Calculated properties

Mo2ReS3Se3 in Cm; PBE+D3(BJ); average spacing between neighboring layers: 6.217 Å